Computed values

Crystal & System & Functional & Remark & Result \\
\hline
gaseous AlH(iPr) & name: hydrido(isopropyl)aluminium & ωB97M-V//ωB97X-D3(BJ) & not checked against measurements & vertical ionisation energy (VIE) 7.01 eV; vertical first electron affinity 0.71 eV; EA_adiab 1.09 eV; anion vertical detachment energy 1.31 eV \\
gaseous pyrrolidine & - & CCSD(T)//ωB97X-D3(BJ) & - & vertical ionisation energy (VIE) 9.00 eV; adiabatic IE 7.98 eV \\
gaseous TaH2Cl3 & name: trichlorodihydridotantalum & CCSD(T)//ωB97X-D3(BJ) & not checked against measurements & vertical ionisation energy (VIE) 10.69 eV; IP_ad (cation rearranges during geometry optimization) 8.47 eV; vertical first electron affinity 1.48 eV; EA_adiab 1.83 eV; anion vertical detachment energy 2.11 eV \\
gaseous SiOCl2 & name: dichlorooxosilicon & B2GP-PLYP-D3(BJ)//ωB97X-D3(BJ) & - & vertical ionisation energy (VIE) 11.31 eV; adiabatic IE 10.71 eV \\